{"formula": "PdTiZr₂", "sg": "Cmcm, no. 63", "xc": "r2SCAN", "charge-current spin polarization P_j (majority spin positive) [%]": 0.00, "minimum directional plasma frequency [eV]": 2.15, "largest principal plasma frequency [eV]": 2.41, "ρλ figure of merit [10⁻¹⁶ Ω m²]": 23.5, "(ρλ)_min (best transport axis) [10⁻¹⁶ Ω m²]": 19.9, "highest ρλ among the transport axes [10⁻¹⁶ Ω m²]": 26.1}
{"formula": "Ba₄Bi₂Cd₂O₁₂", "sg": "Amm2, no. 38", "xc": "r2SCAN+rVV10", "charge-current spin polarization P_j (majority spin positive) [%]": 0.00, "root-mean-square band velocity at E_F [10⁵ m/s]": 1.89, "minimum directional plasma frequency [eV]": 0.81, "ρλ figure of merit [10⁻¹⁶ Ω m²]": 154.7, "(ρλ)_min (best transport axis) [10⁻¹⁶ Ω m²]": 131.7, "highest ρλ among the transport axes [10⁻¹⁶ Ω m²]": 224.7}
{"formula": "HfBeGa2", "sg": "P4/mmm", "xc": "r2SCAN", "charge-current spin polarization P_j (majority spin positive) [%]": 0.00, "minimum directional plasma frequency [eV]": 6.36, "largest principal plasma frequency [eV]": 6.39, "ρλ figure of merit [10⁻¹⁶ Ω m²]": 13.7, "(ρλ)_min (best transport axis) [10⁻¹⁶ Ω m²]": 13.6, "highest ρλ among the transport axes [10⁻¹⁶ Ω m²]": 14.0}
{"formula": "PbIn₂Tl", "sg": "P4/mmm, no. 123", "xc": "r2SCAN+rVV10", "charge-current spin polarization P_j (majority spin positive) [%]": 0.00, "root-mean-square band velocity at E_F [10⁵ m/s]": 13.21, "minimum directional plasma frequency [eV]": 8.17, "ρλ figure of merit [10⁻¹⁶ Ω m²]": 10.1, "(ρλ)_min (best transport axis) [10⁻¹⁶ Ω m²]": 9.8, "highest ρλ among the transport axes [10⁻¹⁶ Ω m²]": 10.2}
{"formula": "Au₂Ag₃Sb", "sg": "P-62m, no. 189", "xc": "r2SCAN+rVV10", "charge-current spin polarization P_j (majority spin positive) [%]": 0.00, "root-mean-square band velocity at E_F [10⁵ m/s]": 9.60, "minimum directional plasma frequency [eV]": 6.26, "ρλ figure of merit [10⁻¹⁶ Ω m²]": 11.9, "(ρλ)_min (best transport axis) [10⁻¹⁶ Ω m²]": 11.4, "highest ρλ among the transport axes [10⁻¹⁶ Ω m²]": 12.1}
{"formula": "Sn₂SrTlO₆", "sg": "Fm-3m, no. 225", "xc": "r2SCAN+rVV10", "charge-current spin polarization P_j (majority spin positive) [%]": 0.00, "root-mean-square band velocity at E_F [10⁵ m/s]": 4.20, "minimum directional plasma frequency [eV]": 2.54, "ρλ figure of merit [10⁻¹⁶ Ω m²]": 34.0, "(ρλ)_min (best transport axis) [10⁻¹⁶ Ω m²]": 34.0, "highest ρλ among the transport axes [10⁻¹⁶ Ω m²]": 34.0}
{"formula": "CuAu-type BiNa", "xc": "r2SCAN+rVV10", "charge-current spin polarization P_j (majority spin positive) [%]": 0.00, "root-mean-square band velocity at E_F [10⁵ m/s]": 14.10, "minimum directional plasma frequency [eV]": 3.52, "ρλ figure of merit [10⁻¹⁶ Ω m²]": 12.5, "(ρλ)_min (best transport axis) [10⁻¹⁶ Ω m²]": 9.4, "highest ρλ among the transport axes [10⁻¹⁶ Ω m²]": 34.6}
{"formula": "ordered Ta₀.₅Nb₀.₅N", "sg": "Pm, no. 6", "xc": "r2SCAN", "charge-current spin polarization P_j (majority spin positive) [%]": 0.00, "minimum directional plasma frequency [eV]": 3.10, "largest principal plasma frequency [eV]": 3.22, "ρλ figure of merit [10⁻¹⁶ Ω m²]": 35.9, "(ρλ)_min (best transport axis) [10⁻¹⁶ Ω m²]": 32.8, "highest ρλ among the transport axes [10⁻¹⁶ Ω m²]": 38.5}
{"formula": "In₂TlS₄", "sg": "I-4, no. 82", "xc": "r2SCAN", "charge-current spin polarization P_j (majority spin positive) [%]": -7, "minimum directional plasma frequency [eV]": 0.86, "largest principal plasma frequency [eV]": 2.21, "ρλ figure of merit [10⁻¹⁶ Ω m²]": 40.9, "(ρλ)_min (best transport axis) [10⁻¹⁶ Ω m²]": 30.2, "highest ρλ among the transport axes [10⁻¹⁶ Ω m²]": 140.0}
{"formula": "Pt₂NiTi", "sg": "P4/mmm, no. 123", "xc": "r2SCAN", "charge-current spin polarization P_j (majority spin positive) [%]": 0.00, "minimum directional plasma frequency [eV]": 2.35, "largest principal plasma frequency [eV]": 2.67, "ρλ figure of merit [10⁻¹⁶ Ω m²]": 43.9, "(ρλ)_min (best transport axis) [10⁻¹⁶ Ω m²]": 41.4, "highest ρλ among the transport axes [10⁻¹⁶ Ω m²]": 50.1}
{"formula": "1T-TaS₂", "xc": "r2SCAN", "charge-current spin polarization P_j (majority spin positive) [%]": 0.00, "minimum directional plasma frequency [eV]": 2.07, "largest principal plasma frequency [eV]": 5.70, "ρλ figure of merit [10⁻¹⁶ Ω m²]": 13.4, "(ρλ)_min (best transport axis) [10⁻¹⁶ Ω m²]": 9.6, "highest ρλ among the transport axes [10⁻¹⁶ Ω m²]": 59.0}
{"formula": "Ir2Si3", "sg": "P63/mmc", "xc": "r2SCAN", "charge-current spin polarization P_j (majority spin positive) [%]": 0.00, "minimum directional plasma frequency [eV]": 4.34, "largest principal plasma frequency [eV]": 6.48, "ρλ figure of merit [10⁻¹⁶ Ω m²]": 12.3, "(ρλ)_min (best transport axis) [10⁻¹⁶ Ω m²]": 10.2, "highest ρλ among the transport axes [10⁻¹⁶ Ω m²]": 21.4}